| formula | space group | system | functional | remark | result |
|---|---|---|---|---|---|
| NbInS2 | P-6m2 | (11-20) surface, 6.6 Å film | HSE12s | - | electron work function 4.35 eV |
| cubic ytterbium monoarsenide | Fm-3m | - | GGA-PBEsol | - | mean density of states in a window of roughly ±0.4 eV centred on E_F 5.112 states/eV per atom |
| orthorhombic BeHgZnTe3 | Imm2 | (010) facet, film 4.3 angstroms in thickness | HSE | - | computed energy gap 2.32 eV |
| monoclinic Ge2Si5C | Cm | (010) facet, film 9.2 angstroms in thickness | GGA-PBEsol | doubtful: the gap is so narrow that the bands may be crossed or inverted | computed energy gap 0.08 eV |
| hexagonal Ti6CuAl | P-6m2 | - | rVV10 | - | mean density of states in a window of roughly ±0.4 eV centred on E_F 1.319 states/eV per atom |
| W2Si3Ge | Amm2 | (010) surface, 9.1 Å film | GGA-PBEsol | - | electron work function 4.48 eV |
| Al2GeO5 | Cmcm | (001) surface, 4.7 Å film | HSE | - | computed energy gap 4.15 eV |
| Si3Te4 | C2/m | - | GGA-PBEsol | - | mean density of states in a window of roughly ±0.4 eV centred on E_F 0.316 states/eV per atom |